Computed values

## RbCdYBr3Cl3 [P1, triclinic]
r²SCAN-L results
mean electron effective mass: 0.70 m_e

## Be2SnGeSb2As2 [C2, monoclinic]
HSE06 results
mean electron effective mass: 0.19 m_e

## zinc silicon nitride (ZnSiN2) [R3m, rhombohedral]
optB88-vdW results
mean electron effective mass: 0.23 m_e

## distrontium germanide (Sr2Ge) [Fm-3m, cubic]
SCAN results
mean electron effective mass: 0.58 m_e

## Hf2PtSSe5 [P3m1, trigonal]
r2SCAN results
mean electron effective mass: 0.51 m_e

## AgHg2GaSe4 [I-42m, tetragonal]
HSE06 results
mean electron effective mass: 0.05 m_e

## half-Heusler ScPtSb
optB88-vdW results
mean electron effective mass: 0.13 m_e

## Mg2HgZn5Se8 [P3m1, trigonal]
r2SCAN results
mean electron effective mass: 0.14 m_e

## Ba3SrZn2P2Sb2 [Pm]
r2SCAN results
remark: doubtful: two programs disagree under PBEsol
mean electron effective mass: 0.58 m_e

## YAlO2S [P4mm]
PBEsol results
mean electron effective mass: 0.44 m_e

## B6P2AsSb3 [P3m1, trigonal]
MS1 results
mean electron effective mass: 0.40 m_e

## GaBAl4N6 [Cm, monoclinic]
r²SCAN+D3(BJ)-ATM results
mean electron effective mass: 0.38 m_e

## MgGeAs2 [Pna21]
r²SCAN+rVV10 results
mean electron effective mass: 0.39 m_e

## LiTaO2 [P63/mmc]
WC results
remark: doubtful
mean electron effective mass: 1.41 m_e

## KBrCl2 [R-3m, rhombohedral]
LDA results
mean electron effective mass: 0.87 m_e

## Au4H4SeS3 [Cm, monoclinic]
rVV10 results
mean electron effective mass: 0.36 m_e

## RbSr2TaO5 [Immm, orthorhombic]
optB88-vdW results
remark: doubtful
mean electron effective mass: 1.15 m_e

## ordered CdS0.2Se0.8 [R3m, rhombohedral]
r²SCAN-L results
mean electron effective mass: 0.09 m_e

## Ag2ScGaSe2Te2 [C2, monoclinic]
r²SCAN+D3(BJ)-ATM results
mean electron effective mass: 0.77 m_e

## K4Na2PBi [P-6m2, hexagonal]
HISS results
mean electron effective mass: 0.14 m_e

## CaPb2Br2Cl4 [Cm, monoclinic]
TASK results
mean electron effective mass: 0.77 m_e

## barium orthostannate (Ba2SnO4) [Fddd, orthorhombic]
r²SCAN+rVV10 results
mean electron effective mass: 0.42 m_e

## K2N3I [P4/mbm, tetragonal]
r2SCAN results
mean electron effective mass: 0.73 m_e

## In3AlAsSb3 [Cm]
TASK results
mean electron effective mass: 0.06 m_e